First-principles data

BaB2O4 in Aea2 by r²SCAN → net magnetization 0.0 μ_B/atom